## Cu2P2Th (#164), (11-20) facet, 7.9 Å thin film
DFT-HSE06 results
calculated band-gap energy: 0.85 eV

## Ge4Li4LuPt4Y3 (#215)
DFT-HSE06 results
calculated band-gap energy: 1.08 eV

## Pd4Ti (#87), (001) facet, 3.8 Å thin film
DFT-HSE06 results
calculated band-gap energy: 0.00 eV

## Ba8Ga2Zn (#12), (110) facet, 16.4 Å thin film
DFT-PBEsol results
calculated band-gap energy: 0.00 eV

## Pt3W (#194), (10-10) facet, 9.5 Å thin film
DFT-HSE06 results
calculated band-gap energy: 0.00 eV

## Cs2Se4TlV (#121)
r2SCAN+SOC results
calculated band-gap energy: 1.85 eV

## Pd3Sb2 (Ibam)
DFT-HSE06 results
calculated band-gap energy: 0.00 eV

## TiNb10 (C2/m)
DFT-HSE06 results
calculated band-gap energy: 0.00 eV

## AlCaHSi (#156), (11-20) facet, 10.3 Å thin film
HSE12 results
calculated band-gap energy: 1.11 eV

## LaRhPdGa2 (P4/nmm)
vdW-DF3-opt2 results
calculated band-gap energy: 0.00 eV

## Cu2MgSc (#225), (110) facet, 4.5 Å thin film
HSEsol results
calculated band-gap energy: 0.00 eV

## Fe2HfF8 (I-42m), (110) surface, 3.5 Å film
HISS results
remark: doubtful: the run may have ended in a false, metastable or unconverged electronic or spin state
calculated band-gap energy: 4.46 eV

## Mg6Y2Zr (#191)
DFT-HSE06 results
calculated band-gap energy: 0.00 eV

## IrP2 (#14), (010) facet, 5.8 Å thin film
DFT-PBEsol results
calculated band-gap energy: 0.52 eV
experiment: bulk IrP2 (arsenopyrite, P21/c): optical gap 1.0 eV (powder, 295 K, approximate, diffuse reflectance)

## BCrMgY2 (#123)
DFT (LDA) results
calculated band-gap energy: 0.00 eV

## Cu5IrZr6 (#65)
DFT-HSE06 results
calculated band-gap energy: 0.00 eV